| Crystal | Symmetry | Functional | Result |
|---|---|---|---|
| Pt2Al3 | P-3m1 | r2SCAN | Pt 5d PDOS at E_F (states/eV/Pt atom) 0.096; Al 3p PDOS at E_F (states/eV/Al atom) 0.15 |
| HfPtGa | P-62m | r2SCAN | Hf 5d PDOS at E_F (states/eV/Hf atom) 0.28; Pt 5d PDOS at E_F (states/eV/Pt atom) 0.092; Ga 4s PDOS at E_F (states/eV/Ga atom) 0.011; Ga 4p PDOS at E_F (states/eV/Ga atom) 0.096 |
| Hf6ZrIn | Amm2 | r2SCAN | Hf 5d PDOS at E_F (states/eV/Hf atom) 0.78; Zr 4d PDOS at E_F (states/eV/Zr atom) 0.73; In 5s PDOS at E_F (states/eV/In atom) 0.012; In 5p PDOS at E_F (states/eV/In atom) 0.27 |
| YTi2Pt2In3 | Amm2 | r2SCAN | Y 4d PDOS at E_F (states/eV/Y atom) 0.29; Ti 3d PDOS at E_F (states/eV/Ti atom) 0.82; Pt 5d PDOS at E_F (states/eV/Pt atom) 0.18; In 5s PDOS at E_F (states/eV/In atom) 0.031; In 5p PDOS at E_F (states/eV/In atom) 0.15 |
| SrIn4Ge2 | Cmmm | r2SCAN | Sr 4d PDOS at E_F (states/eV/Sr atom) 0.33; In 5s PDOS at E_F (states/eV/In atom) 0.19; In 5p PDOS at E_F (states/eV/In atom) 0.23; Ge 4s PDOS at E_F (states/eV/Ge atom) 0.051; Ge 4p PDOS at E_F (states/eV/Ge atom) 0.46 |
| BaCu4As2 | R-3m | r2SCAN | Ba 5d PDOS at E_F (states/eV/Ba atom) 0.49; Cu 3d PDOS at E_F (states/eV/Cu atom) 0.075; As 4s PDOS at E_F (states/eV/As atom) 0.010; As 4p PDOS at E_F (states/eV/As atom) 0.23 |
| PdCuAl2 | P4/mmm | r2SCAN | Pd 4d PDOS at E_F (states/eV/Pd atom) 0.12; Cu 3d PDOS at E_F (states/eV/Cu atom) 0.058; Al 3p PDOS at E_F (states/eV/Al atom) 0.21 |
| ZrGe (zirconium monogermanide) | Cmcm | r2SCAN | Zr 4d PDOS at E_F (states/eV/Zr atom) 0.45; Ge 4s PDOS at E_F (states/eV/Ge atom) 0.017; Ge 4p PDOS at E_F (states/eV/Ge atom) 0.092 |
| Sc6Pt2In | Immm | r2SCAN | Sc 3d PDOS at E_F (states/eV/Sc atom) 0.93; Pt 5d PDOS at E_F (states/eV/Pt atom) 0.097; In 5s PDOS at E_F (states/eV/In atom) 0.008; In 5p PDOS at E_F (states/eV/In atom) 0.17 |
| ScHfNi4 | F-43m | r2SCAN | Sc 3d PDOS at E_F (states/eV/Sc atom) 0.49; Hf 5d PDOS at E_F (states/eV/Hf atom) 0.60; Ni 3d PDOS at E_F (states/eV/Ni atom) 0.50 |
| MoRu6Ga5 | Immm | r2SCAN | Mo 4d PDOS at E_F (states/eV/Mo atom) 0.17; Ru 4d PDOS at E_F (states/eV/Ru atom) 0.48; Ga 4s PDOS at E_F (states/eV/Ga atom) 0.008; Ga 4p PDOS at E_F (states/eV/Ga atom) 0.069 |
| HfZrTiNi2Pd2As4 | Pm | r2SCAN | Hf 5d PDOS at E_F (states/eV/Hf atom) 0.21; Zr 4d PDOS at E_F (states/eV/Zr atom) 0.24; Ti 3d PDOS at E_F (states/eV/Ti atom) 0.42; Ni 3d PDOS at E_F (states/eV/Ni atom) 0.18; Pd 4d PDOS at E_F (states/eV/Pd atom) 0.078; As 4s PDOS at E_F (states/eV/As atom) 0.005 |